First-principles data

* cubic YSc3N in Pm-3m: r2SCAN volume 20.0 Å³ per atom
* diamond-cubic Ge: PBEsol density 5.281 g/cm³, mean distance to the nearest neighbour 2.457 Å, lattice constant a 5.674 Å, mean distance from the Ge site to its 4 nearest neighbours 2.457 Å; vs observed: density 5.32 g/cm³ (diamond, 298 K), a = 5.658 Å (diamond, table headed low temperature)